Simulation summary

| compound | symmetry | system | functional | remark | result |
|---|---|---|---|---|---|
| bare Mo(110) surface | - | N atom (bonded to 2 C and Al, and to Mo of the surface; one of 3 alike) of intact adsorbed Al(NMe2)3, coverage 0.89 per nm² | RPBE ΔSCF on r2SCAN+rVV10 geometries | its lab check passed, but had no case like this | N 1s core-level binding energy (CLBE, Fermi-level reference, aligned to one measured peak) 398.82 eV |
| indium segregated at the Cu(111)∥C-terminated 3C-SiC(-1-1-1) coincidence interface | - | one solute atom per 0.72 nm², matched at 13:9 surface cells, rotated by 13.9°, SiC strained by -1.4% and -1.4% | r²SCAN | this method missed its lab check; an idealized interface, with no sites tried inside the SiC | free-surface minus interface segregation energy per solute atom (Rice-Wang, negative = embrittling), with the solute on the Cu fracture surface -1.11 eV; W_sep(segregated) − W_sep(clean), solute on the Cu free surface -0.25 J/m2 |
| reaction Ru(acac)3* + O* → Ru(acac)2* + CH3C(O)2CHC(CH3)O* on Ru(10-15) precovered with 5.9 O per nm² | - | 1.69 nm² cell, acac: acetylacetonate | harmonic transition-state theory on rev-vdW-DF2 | this method missed its lab check on clean surfaces' barriers; the layer rearranges into a higher form than its reference, and a lower one may exist; the search may have missed a lower arrangement of the layer; the barrier may be too low, as DFT didn't follow the whole path; DFT didn't follow the whole path; may be too fast, as any rise to the separated fragments isn't counted | log10 of the forward rate coefficient in s⁻¹ per surface site at 200 °C, for unit coverages of the reactants -6.9; log10 of the forward rate coefficient in s⁻¹ per surface site at 300 °C, for unit coverages of the reactants -3.6; log10 of the forward rate coefficient in s⁻¹ per surface site at 400 °C, for unit coverages of the reactants -1.3 |
| amorphous indium gallium zinc oxide with an atomic ratio of In:Ga:Zn = 1:3:6 | - | O atom (bonded to 2 In and 1 Zn at 1.91 to 2.08 Å), defect-free, quenched sample 8 | r²SCAN | such values missed their lab check; a learned potential made the glass | C_Q(¹⁷O) 4.60 MHz; electric-field-gradient (EFG) asymmetry η 0.08 |
| wurtzite aluminum nitride | P63mc | complex of Li on the Al site and O on the N site, charge +1, spin 1, about Cs symmetry, nucleus: N with 3 Al at 1.86 Å and 1 Li at 1.98 Å, 3.28 Å from the atom with the most spin | r2SCAN on HSE06 geometries | - | C_Q(¹⁴N) 0.96 MHz; local spin population from Voronoi analysis 0.180 electrons |
| amorphous ternary oxide containing gallium and zinc in a mole ratio of 5 to 1 | - | Ga atom (bonded to 4 O; 3.53 Å from the defect) at an O vacancy holding one H (charge +1; as H on metal; the missing O was bonded to 3 Ga; nearest metals Ga at 1.8 Å, Ga at 2.3 Å, Ga at 3.1 Å, Zn at 3.1 Å and Ga at 3.5 Å) | r²SCAN | not checked against measurements; a learned potential made the glass; without the cell's charged background, about 0.2 eV higher per unit of positive charge; with the core hole its sign may differ | initial-state Ga 1s core-level binding energy shift relative to the Ga average in the defect-free film 0.15 eV; change in the atom's initial-state Ga 1s binding energy on introducing the defect -0.12 eV |
| Pca2₁ Hf0.5Zr0.5O2 with Mg on 3.12% and Ta on 6.25% of the cation sites | - | stress-free, one quasi-random Zr15Hf14Ta2MgO64 cell | HSE06 | not checked against measurements | direction-averaged optical permittivity 4.56 |
| gas-phase abstraction Rh(EtCp)(chd) + OH → Rh(cyclo[CH2CHCHCHCHCH])(EtCp) + H2O | - | chd: 1,3-cyclohexadiene | transition-state theory with Eckart tunneling on r2SCAN-D4//ωB97X-D3(BJ) | not checked against measurements; in ωB97M-V at 300 °C it's limited by collisions, so only an upper bound; part of the path wasn't followed, so the barrier may be higher; overstated, as the saddle lies below the reactants | log₁₀ of the second-order rate constant (cm³ molecule⁻¹ s⁻¹) in the infinite-pressure limit at 100 °C -9.3; log₁₀ of the second-order rate constant (cm³ molecule⁻¹ s⁻¹) in the infinite-pressure limit at 200 °C -9.2; log₁₀ of the second-order rate constant (cm³ molecule⁻¹ s⁻¹) in the infinite-pressure limit at 300 °C -9.2; log₁₀ of the second-order rate constant (cm³ molecule⁻¹ s⁻¹) in the infinite-pressure limit at 400 °C -9.1 |
| HZO (HfZrO4) | Pc | complex of Ta on the Hf site and Y on the Zr site, polar orthorhombic phase, Hf and Zr in alternate (001) planes, charge -1, spin 1/2, about C1 symmetry, nucleus: O with 1 Ta at 2.04 Å, 1 Zr at 2.14 Å and 1 Hf at 2.16 Å, 2.04 Å from the atom with the most spin | r2SCAN on HSE06 geometries | in a test radical the isotropic part was over 25% off the all-electron value | ¹⁷O isotropic hyperfine coupling constant -0.18 MHz; ¹⁷O anisotropic HFCC A_aniso (A∥ = A_iso + 2A_aniso) -3.20 MHz |
| a-SnO2:H_i | - | charge +1, as a hydroxyl whose O is bonded to Sn at 2.12 Å, Sn at 2.15 Å, with the next O 2.11 Å from H | r²SCAN | a learned potential made the glass; this method's wavenumbers just missed their lab check | harmonic O–H bond-stretching wavenumber 3642 cm-1; d_O-H 0.972 Å; H Bader charge 0.64 e |
| wurtzite gallium nitride | - | complex of Fe on the Ga site and P on the N site, charge 0, spin 5/2, about C3v symmetry, nucleus: P with 3 Ga at 2.22 Å and 1 Fe at 2.25 Å, part of the defect, 2.25 Å from the atom with the most spin | PBEsol on HSE06 geometries | - | local spin population from Voronoi analysis 0.217 electrons |
| neutral Ga–N bond hydrolysis in GaF2(H2O)–NHGa(OH)2(H2O) (GaN cluster model) in water | - | 3 further explicit waters, in pure water, hydrolysis | ωB97M-V/C-PCM//B3LYP-D4 | this method missed its lab check; the metal has fewer neighbors than in many solids, so may react far more easily than its film; the metal may hold too few waters; ωB97M-V's barriers on metals are below measured ones; forms with a further bridge, which can be much lower, were left out | maximum Gibbs energy rise from the reactants or any minimum to a later transition state at 25 °C 40.9 kJ/mol; log₁₀(k_TST/s⁻¹) per bond (pure H₂O, 25 °C) 5.6 |
| nonpolar layered hexagonal GaN in which the layers are held flat, magnesium substitutes for 18.8% of the cations and 6.25% of the nitrogen sites are left empty to compensate | - | stress-free, one quasi-random Ga39Mg9N45 cell | r2SCAN+rVV10 | - | V per cation 22.45 Å^3; c/a ratio 1.346; total magnetization of the cell, spin only, initialized ferromagnetically 1.5 μB |
| beta-Si3N4 (0001) (clean surface) | - | surface Si atom (bonded to 3 N, and to C of the adsorbate; 0.2 Å below the adsorbate-free surface's top heavy atom; one of 2 alike) beside reacted GaEt3 (split into C2H5Ga (on N) and 2 × C2H5 (on Si)), coverage 0.67 per nm² | HSE06 ΔSCF on r2SCAN+rVV10 geometries | its lab check passed, but had no case like this; the surface is metastable, as it has a lower form; other products may be lower | Si 2p3/2 BE (vs. E_vac of the adsorbate-free surface, one-point calibration to experiment) 106.66 eV; silicon 2p3/2 core-electron binding energy shift (ΔCEBE) from the same level in the substrate -0.15 eV |
| F-terminated amorphous SiO2 (4.1 F nm⁻²) | - | Mo atom (bonded to 4 N) of intact adsorbed Mo(NtBu)2(NMe2)2, coverage 0.69 per nm² | r2SCAN ΔSCF on r2SCAN+rVV10 geometries | not checked against measurements; one small patch, and a learned potential made the glass; the surface is metastable, as it has a lower form; less sure for a transition metal in a compound | core-level Mo 3d5/2 binding-energy shift (relative to Mo bonded to 4 N in gaseous Mo(NtBu)2(NMe2)2) 1.07 eV; initial-state part of the Mo 3d5/2 shift (relative to Mo bonded to 4 N in gaseous Mo(NtBu)2(NMe2)2) 1.61 eV; final-state (screening) part of the Mo 3d5/2 shift (relative to Mo bonded to 4 N in gaseous Mo(NtBu)2(NMe2)2) -0.54 eV |
| MgO | Fm-3m | Ga on Mg's site next to Ga on Mg's site, charge 0 | r²SCAN | - | mean Bader charge on 2 O atoms at 1.6 Å from the defect centre -1.55 e; mean Bader charge on 2 O atoms at 2.6 Å from the defect centre -1.59 e; mean Bader charge on 2 O atoms at 2.7 Å from the defect centre -1.63 e; mean Bader charge on 2 O atoms at 3.4 Å from the defect centre -1.60 e; mean Bader charge on 2 O atoms at 3.5 Å from the defect centre -1.63 e; mean Bader charge on 3 Mg atoms at 3.9 Å from the defect centre 1.68 e |
| Ta(110) with 7.3 F per nm² on its terrace | - | etch step *TaOF + *F → TaOF2(g) (the Ta is an adatom, and takes F from the terrace), 1.23 nm² cell | transition-state theory on r2SCAN+rVV10 | not checked against measurements; a higher saddle may lie on the way; the products lie above the transition state | log10 of the barrier-crossing rate constant in s⁻¹ at 25 °C -2.3; log10 of the barrier-crossing rate constant in s⁻¹ at 250 °C 4.3; log10 of the barrier-crossing rate constant in s⁻¹ at 600 °C 7.9 |
| the aqueous equilibrium [Ga(NO3)2(H2O)4]⁺ + NO3⁻ ⇌ [Ga(NO3)3(H2O)3] + H2O | - | ligand, in any protonation state: nitrate | LC-ωPBE-D3(BJ)/SMD//B3LYP-D4 with no outer waters | the same calculation in ωB97M-V/SMD missed its lab check; the method's mean absolute error on like measurements is 10.4 log units | log10 of the association constant at 25 °C 0.8 |
| ruthenium monosilicide (RuSi) | Pm-3m | vacancy-mediated Be diffusion, on Ru's site, paired with a vacancy of Ru | r²SCAN | this method missed its lab check; an upper bound | activation energy for diffusion with a frozen-in vacancy concentration 3.27 eV |
| amorphous In-Ga-Zn oxide (In:Ga:Zn = 1:4:1) | - | Zn atom (bonded to 5 O at 1.91 to 2.29 Å), defect-free, quenched sample 3 | r²SCAN | such values missed their lab check; a learned potential made the glass | electric quadrupole interaction constant C_Q(⁶⁷Zn) 16.7 MHz; electric-field-gradient (EFG) asymmetry η 0.37 |
| beta-gallium oxide | C2/m | complex of S on the O site and a vacant O site, on the O site with 3 Ga neighbours at a mean 1.91 Å and the O site with 3 Ga neighbours at a mean 1.91 Å, net spin 1 μB at charge +1 and 0 μB at charge 0, in a metastable form at charge 0 | HISS | one charge is never the lowest (negative U); such values missed their lab check | E_em^vert (e⁻ capture, initial q = +1) 0.26 eV; vertical optical ionization energy, electron to the conduction band, initial charge state 0 3.69 eV |
| C | Fd-3m | Sn on C's site next to interstitial H, in its lowest form at each charge | DD-r2SCAN | the pair may not be bound | Ω_rel at q = 0 21.4 Å^3; lowest (most negative or least positive) strain derivative of the formation energy among defect orientations, (001) biaxial tension, q = 0 -1191 meV/%; largest (most positive or least negative) strain derivative of the formation energy among defect orientations, (001) biaxial tension, q = 0 -974 meV/%; strain derivative of the defect formation energy for uniaxial stress along [110] (tensile strain positive), charge state 0, minimum over defect orientations -697 meV/%; highest slope of formation energy vs. tensile strain among defect orientations, uniaxial stress along [110], charge 0 -481 meV/% |
| amorphous ternary oxide containing indium and zinc in a mole ratio of 1 to 3 | - | O atom (bonded to 3 In and 1 Zn; 3.24 Å from the defect) at an O vacancy (charge +2; the missing O was bonded to 1 In and 3 Zn; nearest metals Zn at 2.2 Å, Zn at 2.4 Å, Zn at 2.4 Å, In at 2.6 Å and Zn at 3.1 Å) | LAK on r2SCAN geometries | such values missed their lab check; a learned potential made the glass | C_Q(¹⁷O) -1.95 MHz |
| baddeleyite (zirconia) | - | complex of Si on the Zr site and Ti on the Zr site, charge -1, spin 1/2, about C1 symmetry, nucleus: Ti with 7 O at 2.01 to 2.37 Å and 1 Si at 2.84 Å, part of the defect and with the most spin | r2SCAN on HSE06 geometries | transition-metal guests' couplings missed their lab check; much of the isotropic part may be the PAW potential's error; the orbital term is left out, and may be large; in a test radical the isotropic part was over 25% off the all-electron value | A_iso(⁴⁷Ti) 25.3 MHz |